[r2SCAN on r2SCAN+rVV10 geometries] adsorbate-free Si(111) (2×2) surface with adatoms and rest atoms, surface Si atom (bonded to 3 Si, and to N of the adsorbate; 1.1 Å below the adsorbate-free surface's top heavy atom) beside intact adsorbed pyridine, at a coverage of 0.65/nm² (remark: the real surface's full reconstruction is left out): Bader charge on Si in the ground state = 0.72 e, Si Bader charge (core-hole state, incl. hole charge) = -0.48 e
[r²SCAN] GaN (gallium nitride), Si_Ga-Mg_Ga complex, charge 0, atom: Si with 4 N at 1.74 to 1.79 Å, part of the defect: ground-state Bader charge of Si = 3.04 e
[r2SCAN on r2SCAN+rVV10 geometries] clean (0001) surface of β-Si3N4, surface Si atom (bonded to 3 N, and to C of the adsorbate; 0.2 Å below the adsorbate-free surface's top heavy atom) beside reacted HfCp(NMe2)3 (split into C11H22HfN3 (on N and Si) and H (on N)), at a coverage of 0.67/nm² (remark: the surface is metastable, as it has a lower form; other products may be lower): Bader charge on Si in the ground state = 3.00 e, Si Bader charge (core-hole state, incl. hole charge) = 2.76 e
[r²SCAN] 4H-silicon carbide, V_C-Mg_Si complex, 4H polytype, charge 0, on the C site with 4 Si at 1.88 to 1.90 Å and the Si site with 4 C at 1.88 to 1.89 Å, atom: Si with 3 C at 1.85 to 1.86 Å, 2.0 Å from the defect (remark: the vacancy's electrons may be shared out unevenly): ground-state Bader charge of Si = 2.12 e, Δq_Bader(Si) relative to the pristine bulk = -0.62 e